Computed values

Within PBEsol on HSE06 geometries, La on Zr's site next to N on O's site in monoclinic ZrO2 [P21/c] (charge +3, spin 1/2, on the O site with 3 Zr at a mean 2.09 Å, about C1 symmetry, nucleus: O with 1 N at 1.34 Å, 2 Zr at 2.19 to 2.44 Å and 1 La at 2.40 Å, 1.34 Å from the atom with the most spin) is found to have an isotropic hyperfine parameter a for ¹⁷O of -6.44 MHz, an A_dip(¹⁷O) (A∥ = A_iso + 2A_dip) of -27.8 MHz, a ¹⁷O CQ of -10.9 MHz and a Voronoi atomic spin population ρ of 0.162 electrons.
An Y–H defect pair (Y_Hf–H_i) in m-HfO2 (charge +1, spin 1/2, about C1 symmetry, nucleus: O with 2 Hf at 2.14 to 2.17 Å and 1 Y at 2.39 Å, with the most spin) was studied in DD-PBE0 on HSE06 geometries, where its isotropic hyperfine parameter a for ¹⁷O equals -40.8 MHz, its A_dip(¹⁷O) (A∥ = A_iso + 2A_dip) equals -116 MHz, its ¹⁷O CQ equals -14.0 MHz and its Voronoi atomic spin population ρ equals 0.781 electrons.
Within PBEsol on HSE06 geometries, Al-site Be (BeAl) in α-Al2O3 (charge 0, spin 1/2, about C1 symmetry, nucleus: O with 3 Al at 1.79 to 1.86 Å, 2.7 Å from the atom with the most spin) is found to have an isotropic hyperfine parameter a for ¹⁷O of -1.34 MHz, an A_dip(¹⁷O) (A∥ = A_iso + 2A_dip) of -5.97 MHz, a ¹⁷O CQ of 3.37 MHz and a Voronoi atomic spin population ρ of 0.038 electrons.
Within r2SCAN on HSE06 geometries, a La–Ta defect pair (LaHf–TaHf) in ordered Hf0.5Zr0.5O2 [Pc] (polar orthorhombic phase, Hf and Zr in alternate (001) planes, charge -1, spin 1/2, about C1 symmetry, nucleus: O with 1 Hf at 2.12 Å, 2 Zr at 2.15 to 2.23 Å and 1 Ta at 2.23 Å, 2.23 Å from the atom with the most spin) (remark: in a test radical the isotropic part was over 25% off the all-electron value) is found to have an isotropic hyperfine parameter a for ¹⁷O of -2.96 MHz and an A_dip(¹⁷O) (A∥ = A_iso + 2A_dip) of -3.12 MHz.